First-principles data

* As2CrMn (space group Pmn21), -0.5% biaxial strain in the (100) plane: PBEsol+DMFT largest long-lived d-shell local moment in the paramagnetic state 1.730 μ_B, maximum instantaneous local moment of a d shell 2.485 μ_B
* Fe7Sn (space group I4/mmm): PBEsol+DMFT largest long-lived d-shell local moment in the paramagnetic state 2.422 μ_B, maximum instantaneous local moment of a d shell 2.664 μ_B
* CuWS4 (space group P2/c): PBEsol+DMFT largest long-lived d-shell local moment in the paramagnetic state 0.025 μ_B, maximum instantaneous local moment of a d shell 0.486 μ_B, m*/m_band 1.008
* Zr2CrN (space group P63/mmc): PBEsol+DMFT (remark: not the ground state) largest long-lived d-shell local moment in the paramagnetic state 4.027 μ_B, maximum instantaneous local moment of a d shell 4.181 μ_B